Simulation summary

Formula & Space group & System & Theory & Remark & Result & experiment \\
\hline
Mo2Re2CN & P-6m2 & - & r2SCAN & - & shear modulus 203 GPa; Young's modulus of elasticity 516 GPa & - \\
MgSi₂C₂ & R3̄m & temperature: 300 & HSE06 & - & HSE06 lattice thermal conductivity κ_lat in the c direction at room temperature from the phonon Boltzmann equation 35.93 W/(m·K) & - \\
SnO & Pmn2₁ & - & HSE06, on the structure from r2SCAN+rVV10 & - & ε_∞ (HSE06) 6.12 & - \\
CuCmO₂ & P6₃/mmc & - & r2SCAN+U & - & shear modulus 28 GPa; Young's modulus of elasticity 77 GPa & - \\
Y3S4 & Pm-3m & (310) surface & r2SCAN & - & E_surf 0.83 J/m^2 & - \\
β-CrPO₄(112) slab & - & - & r2SCAN+U & - & E_surf 1.06 J/m^2 & - \\
ZnIr₅NiLi₃(001) slab & Cm & spin-unpolarized & PBEsol & - & E_surf 1.83 J/m^2 & - \\
BiSnIn & I4₁md & - & isotropic Eliashberg theory in r2SCAN & - & superconducting transition temperature from isotropic Eliashberg theory 4.5 K & - \\
TaLuPb₂O₆ & R3 & - & r2SCAN & - & crystal density 10.03 g/cc; signed distance to the hull of all other phases (positive above) 19 meV atom⁻¹; cohesion energy 6.09 eV/atom & - \\
MnGeO₄ & Pmn2₁ & - & r2SCAN & - & largest site-resolved magnetic moment 2.44 Bohr magnetons; magnetic polarization J 0.00 T; energy gain of the FM state over the most stable alternative spin configuration -47 meV per magnetic atom & - \\
Ti₃SrO₇ & P2₁/m & - & HSE06 & - & magnetic moment per atom 0.00 μ_B/atom & - \\
Zr₃SeS₅ & P31m & - & r2SCAN+rVV10 & - & calculated E_g 1.06 eV & - \\
Sr9Ni7O21 & R-3c & - & r2SCAN+U & the magnetic order is undecided & largest site-resolved magnetic moment 1.68 Bohr magnetons; magnetic polarization J 0.00 T; energy gain of the FM state over the most stable alternative spin configuration 0.0 meV per magnetic atom & - \\
TiMgLi₂O₄ & Pc & - & r2SCAN & - & shear modulus 37 GPa; Young's modulus of elasticity 97 GPa & - \\
TbB₂C & Pbam & - & r2SCAN & 4f moments left out & magnetic moment per atom 0.00 μ_B/atom & - \\
Ta2VO6 & P42/mnm & temperature: 300 & r2SCAN+U & without scattering by spins & largest eigenvalue of κ_lat (r2SCAN+U, phonon BTE, T = 300 K) 10.32 W/(m·K); directionally averaged isotopically pure lattice thermal conductivity κ_lat at room temperature from the Boltzmann transport equation with r²SCAN+U 9.92 W/(m·K); κ_L along a at room temperature (BTE, r2SCAN+U) 10.32 W/(m·K); κ_lat,b (300 K, BTE, r²SCAN+U) 10.32 W/(m·K); c-axis lattice thermal conductivity at room temperature from the Boltzmann transport equation with r2SCAN+U 9.06 W/(m·K) & - \\
IBr & Pnma & - & r2SCAN+D4 & - & crystal density 4.72 g/cc; signed distance to the hull of all other phases (positive above) 19 meV atom⁻¹ & IBr (Cmc21): density 4.4157 g/cm³ (273 K) \\
VTeCl₃OF₄ & Cm & - & r2SCAN+rVV10 & - & cell volume per atom 18.2 Å^3/atom & - \\
LaS & P6₃/mmc & - & r2SCAN & - & shear modulus 37 GPa; Young's modulus of elasticity 95 GPa & - \\
orthorhombic CaVO3 & Pnma & - & r2SCAN & - & largest site-resolved magnetic moment 0.81 Bohr magnetons; magnetic polarization J 0.22 T; magnitude of the spin polarization at the Fermi level 100 %; energy gain of the FM state over the most stable alternative spin configuration 11 meV per magnetic atom & - \\
MoNiN₂(101̄0) slab & P6₃/mmc & - & r2SCAN & - & E_surf 2.70 J/m^2 & - \\
TlZr₂C & R3̄m & - & r2SCAN & - & shear modulus 79 GPa; Young's modulus of elasticity 197 GPa & - \\
Nb₂BC & Cmcm & - & r2SCAN & - & formation enthalpy -0.73 eV/atom & - \\
AlCu₂Ca & Pna2₁ & - & PBEsol & - & crystal density 4.67 g/cc; signed distance to the hull of all other phases (positive above) 9 meV atom⁻¹; Fermi-level density of states 0.33 per eV per atom & - \\
VGaO₄ & C2/m & - & r2SCANh, of the electrons alone, at long wavelengths & - & refractive index (RI) 2.170; optical anisotropy Δn 0.298 & - \\
MnMgNa₂F₆ & Pna2₁ & - & r2SCAN+U & - & largest site-resolved magnetic moment 4.24 Bohr magnetons; magnetic polarization J 0.00 T; energy gain of the FM state over the most stable alternative spin configuration -9 meV per magnetic atom & - \\
ErPt2 & Fd-3m & (311) surface & r2SCAN & - & vacuum work function 3.97 eV & - \\
MgAgLuTe₃ & R3m & - & r2SCAN & - & magnetic moment per atom 0.00 μ_B/atom & - \\
Ba4PdAs2 & Cc & - & phonons at Γ and the response to a field (r2SCAN+rVV10) & - & total (electronic + ionic) dielectric constant passed to AMSET 26.1; polar phonon effective energy ħω_eff 16 meV & - \\
Fe₉Ta₇Sb₈ & P4̄2m & - & r2SCAN & - & magnetic moment per atom 0.12 μ_B/atom & - \\
KCsAs & R3̄m & - & r2SCAN+rVV10 & - & crystal density 3.67 g/cc; signed distance to the hull of all other phases (positive above) 26 meV atom⁻¹; cohesion energy 2.10 eV/atom & - \\
ZnTc₁₆Zr₄Sc₃ & P3m1 & - & linear response in r2SCAN & - & electron-phonon coupling strength 1.26 & - \\